α-cristobalite SiO$_2$(101) slab bearing 4.9 single silanols (≡Si-OH) per square nanometer of surface, band of the O-H stretch of OH bonded to Ru and Si (one mode per cell) at the reacting site before the step O-Ru(C5H5)* + H2O + H2O → O-Ru(OH)* + CpH + H2O (earlier: RuCp2 binds at O-H and loses Cp as CpH), 1.6 nm² supercell / rev-vdW-DF2 / average interatomic distance in the bonds that stretch: 0.974 Å
Ir(111), with a quarter layer of O in fcc hollows (2×2), band of the symmetric Pt-C stretch of CH3 bonded to Pt (one mode per cell) at the reacting site after the step Pt(MeCp)Me3 → C9H15Pt* + H* (Pt(MeCp)Me3 dissociates at a C-H bond of the ring's methyl), 1.0 nm² supercell / rev-vdW-DF2 (remark: the product may have lower forms) / average interatomic distance in the bonds that stretch: 2.061 Å
pristine Rh(111) slab, band of the antisymmetric C-H stretch of CH3 bonded to C (mixed with the symmetric C-H stretch of CH2 bonded to C and Rh; the 2nd highest in wavenumber of 3 such; one mode per cell) at the reacting site after the step ZnEt2 → ZnEt* + Et*, 1.0 nm² supercell / GGA-PBEsol (remark: the product may have lower forms) / average interatomic distance in the bonds that stretch: 1.112 Å
β-Si$_3$N$_4$(0001) (OH: 6.0 nm⁻², NH: 6.0 nm⁻²), band of the O-H stretch of hydrogen-bonded OH bonded to Si (3 modes per cell) at the reacting site before the step O-H* + HfCl4 → O-HfCl3* + HCl, 1.5 nm² supercell / GGA-PBEsol / average interatomic distance in the bonds that stretch: 0.995 Å
hydroxylated α-Al$_2$O$_3$(0001) surface with 15.3 bridging OH groups per nm², band of the antisymmetric Si-C stretch of CH3 bonded to Si (mixed with the Al-O stretch of OH bonded to two Al; rock of CH3 bonded to Si; 2 modes per cell) at the reacting site before the step O-SiMe3* + AlMe3 → O-AlMe2* + SiMe4 (earlier: SiMe3(NMe2) binds at O-H and loses NMe2 as HNMe2), 1.4 nm² supercell / r²SCAN+rVV10 / average interatomic distance in the bonds that stretch: 1.881 Å / longitudinal interatomic force constant (Cartesian IFC) of the bond: 13.8 eV/Å² / relative contribution of the named vibration to the band: 45 %
W(110), with half a layer of O in threefold hollows (2×1), band of the W-O stretch of O bonded to Hf and three W (the 3rd highest in wavenumber of 3 such; one mode per cell) at the reacting site after the step HfCl4 → HfCl3* + Cl*, 1.1 nm² cell / rev-vdW-DF2 (remark: the product may have lower forms) / average interatomic distance in the bonds that stretch: 2.266 Å
pristine Ru(0001) slab, band of the symmetric Ru-C stretch of CH3 bonded to three Ru (2 modes per cell) at the reacting site before the step AlMe2* → AlMe* + Me* (earlier: AlMe3 monomer dissociates at its bond to Me), 1.0 nm² supercell / GGA-PBEsol (remark: one Me had left the Al atom beforehand, which the equation doesn't show; other bonds also changed, which the equation doesn't show) / average interatomic distance in the bonds that stretch: 2.235 Å
bare β-Ga2O3(010), band of the Ga-O stretch of O bonded to Ga and Mo (one mode per cell) at the reacting site after the step MoO2Cl2 → MoO2Cl* + Cl*, 1.4 nm² cell / r²SCAN+rVV10 (remark: other bonds also changed, which the equation doesn't show; the product may have lower forms) / average interatomic distance in the bonds that stretch: 1.891 Å / longitudinal interatomic force constant (Cartesian IFC) of the bond: 8.1 eV/Å²